{"formula": "H_i defect in amorphous In-Sn oxide, cation ratio In:Sn = 5:1", "case": "155-atom supercell, sample 5", "xc": "DFT-r2SCAN", "remark": "a learned potential made the glass; not checked against measurements", "mean energy over all O sites, relative to the most stable form found (charge +1) [eV]": 0.84, "standard deviation of the energy over all O sites (charge +1) [eV]": 0.34}